First-principles data

* trigonal H1 In1 Si1 Sr1 (P-3m1, No. 164): r2SCAN+rVV10 heat of formation -0.42 eV atom⁻¹
* DyCoAl4Si2 (P4/mmm): DFT (r2SCAN) heat of formation -0.42 eV atom⁻¹
* trigonal Ga2 Mo1 O6 (P-31m, No. 162): r2SCAN+rVV10 heat of formation -2.06 eV atom⁻¹
* BaRh3B2 (P6/mmm): DFT-PBE heat of formation -0.43 eV atom⁻¹